First-principles data

When TbTaO4 (space group P2/c) is calculated with r2SCAN, the calculated density is 9.05 g/cm^3 and the E_compound − E_competing phases is -70 meV/atom.
When LiPH2S2 (space group C2/m, monoclinic) is calculated with HSE06, the calculated band-gap energy is 3.6 eV.